DFT results

According to r2SCAN+rVV10, the reaction Si-C + H2O → Si-OH + H-C of one molecule with one Si-C bond in hydrogenated amorphous silicon carbonitride (SiCN:H) with 39% H (modelled as Si36N22C28H54) (lowest found in a search over such bonds) (remark: barely checked against measurements; the glass is a bond-switching model; probably about 0.2 eV too low, to judge by coupled cluster on molecules) has a transition-state energy relative to the gas-phase molecule and pristine glass of 0.51 eV.
At the HSE06-D3(BJ)//r2SCAN+rVV10 level, the reaction [C6H6N]* + MoO2Cl2 → Cl* + [C6H6N]MoO2Cl at a full inhibitor layer of aniline (bound by aniline + OH* → C6H6N* + H2O; 3.4 per nm²), less one molecule per cell, on amorphous SiO$_{2}$ surface with an OH density of 4.1 nm⁻² (1.45 nm² cell) (remark: not checked against measurements; one patch of a glass that a learned potential made; the slab has a lower form) shows a transition-state level, with the zero of energy at the separated reactants of 0.78 eV, a barrier height measured from the adsorbed state of 1.58 eV, a reaction energy to the adsorbed products, relative to the separated reactants of -0.10 eV and a reaction energy between isolated reactants and isolated products of 0.82 eV.
According to rev-vdW-DF2 on r2SCAN+rVV10 geometries, the reaction B-O + H2 → B-H + H-O of one molecule with one B-O bond in B/P co-doped amorphous silica (3 B and 2 P per 14 Si, Si$_{28}$B$_{6}$P$_{4}$O$_{75}$ supercell) (lowest found in a search over such bonds) (remark: barely checked against measurements; the glass is a bond-switching model; probably about 0.2 eV too low, to judge by coupled cluster on molecules; the attacked bond doesn't fully break) has a transition-state energy relative to the gas-phase molecule and pristine glass of 0.87 eV.
At the optB88-vdW//r2SCAN+rVV10 level, the reaction TaCl5 → TaCl4* + Cl* at a full inhibitor layer of butanethiol (bound by BuSH → C4H9S* + ½ H2; 6.1 per nm²), less one molecule per cell, on bare (111) face of copper (1.48 nm² cell) (remark: not checked against measurements) shows a transition-state level, with the zero of energy at the separated reactants of 0.35 eV, a barrier height measured from the adsorbed state of 1.25 eV, a ΔE$_{TS}$, inhibited minus uninhibited surface, each at its best site of 1.12 eV and a reaction energy to the adsorbed products, relative to the separated reactants of 0.20 eV.
At the rev-vdW-DF2 on r2SCAN+rVV10 geometries level, the reaction Si-N + H2S → Si-SH + H-N of one molecule with one Si-N bond in Si$_{44}$N$_{62}$H$_{26}$ supercell representing amorphous SiN:H with 20 at% H (at one 1.77 Å bond picked as typical, with the attacked Si bonded to 1 H and 3 N, and the leaving N to 3 Si at angles of 106° and 126° to the bond) (remark: barely checked against measurements; the glass is a bond-switching model; other bonds change too; probably about 0.2 eV too low, to judge by coupled cluster on molecules; the highest of 2 saddles; a higher saddle may lie on the way) shows a transition-state energy relative to the gas-phase molecule and pristine glass of 2.21 eV and an activation energy relative to the molecule's lowest-energy state next to the bond of 0.94 eV.
According to optB88-vdW//r2SCAN+rVV10, the reaction Ru(C6H6)(chd) → Ru(chd)* + C6H6* (Ru(C6H6)(chd) = (benzene)(1,3-cyclohexadiene)ruthenium) at a full inhibitor layer of acetic acid (bound by AcOH → C2H3O2* + ½ H2; 5.6 per nm²) on bare TiN(100) (1.78 nm² cell) (remark: not checked against measurements; from a constrained structure, not a true saddle) has a transition-state level, with the zero of energy at the separated reactants of 5.40 eV, a barrier height measured from the adsorbed state of 6.09 eV and a ΔE$_{TS}$, inhibited minus uninhibited surface, each at its best site of 6.39 eV.
At the r2SCAN+rVV10 level, the reaction Hf(NMe2)4 → C8H23HfN4* + H* (by C-H scission; Hf(NMe2)4 = tetrakis(dimethylamido)hafnium) at a full inhibitor layer of methanethiol (bound by MeSH → CH3S* + ½ H2; 8.1 per nm²) on bare (110) face of tungsten (1.48 nm² cell) (remark: not checked against measurements) shows a transition-state level, with the zero of energy at the separated reactants of 2.61 eV, a barrier height measured from the adsorbed state of 3.40 eV and a ΔE$_{TS}$, inhibited minus uninhibited surface, each at its best site of 6.22 eV.
According to rev-vdW-DF2//r2SCAN+rVV10, the reaction [C2H5S]* + Ru(tmm)(CO)3 → [C2H5S]Ru(tmm)(CO)2* + CO (Ru(tmm)(CO)3 = tricarbonyl(trimethylenemethane)ruthenium) at a full inhibitor layer of ethanethiol (bound by EtSH → C2H5S* + ½ H2; 6.3 per nm²), less one molecule per cell, on bare (0001) face of ruthenium (1.57 nm² cell) (remark: not checked against measurements; other bonds change too; the top may be a constrained point on the way into the layer) has a transition-state level, with the zero of energy at the separated reactants of 2.60 eV.
According to r2SCAN+rVV10, the reaction [C2H5O]* + Ru(EtCp)2 → EtCp* + [C2H5O]Ru(EtCp) (Ru(EtCp)2 = bis(ethylcyclopentadienyl)ruthenium) at a full inhibitor layer of ethanol (bound by EtOH + OH* → C2H5O* + H2O; 5.9 per nm²) on amorphous HfO$_{2}$ surface with an OH density of 6.7 nm⁻² (1.19 nm² cell) (remark: not checked against measurements; an inhibitor lifts off the surface, over an unknown barrier; from a constrained structure, not a true saddle; one patch of a glass that a learned potential made) has a transition-state level, with the zero of energy at the separated reactants of 4.09 eV and a barrier height measured from the adsorbed state of 4.87 eV.
According to ωB97M-V//r2SCAN+rVV10, the reaction N-H* + MoO2(acac)2 → N-MoO2(acac)* + Hacac (MoO2(acac)2 = bis(acetylacetonato)dioxomolybdenum) on AlN(0001) with 0.75 ML NH$_{2}$ + 0.25 ML NH$_{3}$ on the surface Al atoms (1.00 nm² cell) (remark: r2SCAN+rVV10 missed its lab check on barriers; a higher saddle may lie on the way; an unconfirmed saddle; the polar slab has an unscreened field) has a transition-state level, with the zero of energy at the separated reactants of 0.88 eV.
At the r2SCAN+rVV10 level, the reaction Ru(tmm)(CO)3 → Ru(tmm)(CO)2* + CO (Ru(tmm)(CO)3 = tricarbonyl(trimethylenemethane)ruthenium) at a full inhibitor layer of dichlorodimethylsilane (bound by SiMe2Cl2 + H* → SiC2H6Cl* + HCl; 2.6 per nm²), less one molecule per cell, on non-crystalline Si$_{3}$N$_{4}$ with 4.3 surface NH$_{2}$ and 4.3 surface NH per square nanometer (1.16 nm² cell) (remark: not checked against measurements; an unconfirmed saddle; its edge-sharing tetrahedra may be unusually reactive; one patch of a glass that a learned potential made; the slab has a lower form) shows a transition-state level, with the zero of energy at the separated reactants of 1.27 eV, a barrier height measured from the adsorbed state of 1.87 eV and a ΔE$_{TS}$, inhibited minus uninhibited surface, each at its best site of 0.35 eV.
According to optB88-vdW//r2SCAN+rVV10, the reaction [C2H3O2]* + HfCl4 → Cl* + [C2H3O2]HfCl3* at a full inhibitor layer of acetic acid (bound by AcOH → C2H3O2* + ½ H2; 7.2 per nm²) on bare Pt(111) (1.67 nm² cell) (remark: not checked against measurements; an inhibitor lifts off the surface, over an unknown barrier; an unconfirmed saddle; includes a rearrangement of the surface) has a transition-state level, with the zero of energy at the separated reactants of -0.64 eV.